Task: estimate the SevenNet-0 (machine-learned potential) result for D019 Fe3Ge (space group P63/mmc) (-2.4% biaxial strain in the (0001) plane).
Answer: energy relative to the unstrained structure 13.05 meV atom⁻¹ and average in-plane normal stress (+ tensile, − compressive) -7.962 GPa

Q: What does PET-OMat-S (machine-learned potential) give for neptunium disilicide (space group C2/c, no. 15) ((010) biaxial strain, ε = +1%)?
A: The energy relative to the unstrained structure is 2.649 meV atom⁻¹ and the average in-plane normal stress (+ tensile, − compressive) is 2.233 GPa.

Task: estimate the SevenNet-l3i5 (machine-learned potential) result for VMo2S4 (space group C2/m) (+2.4% uniaxial strain along [001]).
Answer: energy relative to the unstrained structure 3.694 meV atom⁻¹ and uniaxial normal stress (compression negative) 3.054 GPa

Q: What does optPBE-vdW give for Cu2ZnGeTe4 (space group I-4) (+1.5% uniaxial strain along [001])?
A: The energy relative to the unstrained structure is 0.724 meV atom⁻¹ and the uniaxial normal stress (compression negative) is 0.565 GPa.

Task: estimate the PET-OMat-S (machine-learned potential) result for the chromium titanium tungsten nitride Cr2TiW2N5 (space group P3m1, no. 156) ((0001) biaxial strain, ε = +1%).
Answer: energy relative to the unstrained structure 3.412 meV atom⁻¹ and average in-plane normal stress (+ tensile, − compressive) 5.642 GPa

Q: What does SevenNet-l3i5 (machine-learned potential) give for Ce2O3 (space group P-3m1) (-4.5% biaxial strain in the (11-20) plane)?
A: The energy relative to the unstrained structure is 31.36 meV atom⁻¹ and the average in-plane normal stress (+ tensile, − compressive) is -7.400 GPa.

Task: estimate the PBEsol result for magnesium metasilicate (space group P21/c, no. 14) (under biaxial strain of +3% in the (100) plane, other dimensions fixed).
Answer: energy relative to the unstrained structure 10.29 meV atom⁻¹ and average in-plane normal stress (+ tensile, − compressive) 4.489 GPa

Task: estimate the r²SCAN result for InGaS3 (space group P61) (-2% biaxial strain in the (0001) plane).
Answer: energy relative to the unstrained structure 4.540 meV atom⁻¹ and average in-plane normal stress (+ tensile, − compressive) -1.486 GPa

Task: estimate the rVV10 result for Sb2Se2Te (space group R-3m) (+2% uniaxial strain along [11-20], other dimensions held).
Answer: energy relative to the unstrained structure 2.840 meV atom⁻¹ and uniaxial normal stress (compression negative) 1.483 GPa

Q: What does r²SCAN give for Li2HgGeS2Se2 (space group Fmm2, no. 42) ((001) biaxial strain, ε = +2%)?
A: The energy relative to the unstrained structure is 3.159 meV atom⁻¹ and the average in-plane normal stress (+ tensile, − compressive) is 1.077 GPa.

Task: estimate the LDA result for CuAu-ordered CuInS2 (space group P-4m2) (-1.6% biaxial strain in the (001) plane).
Answer: energy relative to the unstrained structure 2.783 meV atom⁻¹ and average in-plane normal stress (+ tensile, − compressive) -1.417 GPa

Task: estimate the MACE-MPA-0 (machine-learned potential) result for tetragonal dichromium boride ((001) biaxial strain, ε = -2%).
Answer: energy relative to the unstrained structure 14.05 meV atom⁻¹ and average in-plane normal stress (+ tensile, − compressive) -12.07 GPa

Task: estimate the PET-MAD-S 1.6 (machine-learned potential) result for AgH2OCl (space group Pmma, no. 51) ((001) biaxial strain, ε = +1%).
Answer: energy relative to the unstrained structure 0.261 meV atom⁻¹ and average in-plane normal stress (+ tensile, − compressive) 0.292 GPa

Q: What does PET-OMat-S+D3(BJ) (machine-learned potential) give for Mo3S2Se4 (space group Cm, no. 8) ((001) biaxial strain, ε = +2.25%)?
A: The energy relative to the unstrained structure is 6.885 meV atom⁻¹ and the average in-plane normal stress (+ tensile, − compressive) is 2.437 GPa.

Task: estimate the PET-OMAD-S (machine-learned potential) result for Ca2Ta2O7 (space group Fd-3m) (-2% biaxial strain in the (001) plane).
Answer: energy relative to the unstrained structure 9.552 meV atom⁻¹ and average in-plane normal stress (+ tensile, − compressive) -6.120 GPa

Q: What does PBEsol give for the Sc-Hf-Zr-Co compound Sc2HfZr2Co2 (space group P1, no. 1) ([100] axis strained by +2%, remaining dimensions unchanged)?
A: The energy relative to the unstrained structure is 3.540 meV atom⁻¹ and the uniaxial normal stress (compression negative) is 2.876 GPa.